First-principles data

[LAK on r2SCAN geometries] a-InGaZnO (In:Ga:Zn = 1:1:4), Zn atom (bonded to 4 O; to 5 O without the defect; 2.68 Å from the defect) at interstitial H (charge -1; as H on metal; nearest metals Zn at 1.6 Å, Zn at 1.8 Å, Zn at 2.7 Å, Zn at 3.0 Å and Ga at 3.1 Å) (remark: such values missed their lab check; a learned potential made the glass; usually not the lowest form at this charge): C_Q(⁶⁷Zn) = -23.1 MHz
[r²SCAN] a-InGaZnO (In:Ga:Zn = 3:1:1), Zn atom (bonded to 4 O at 1.93 to 2.09 Å), sample 8, generated by quenching, no defect introduced (remark: such values missed their lab check; a learned potential made the glass): C_Q(⁶⁷Zn) = 29.7 MHz, asymmetry parameter η of the electric field gradient tensor = 0.60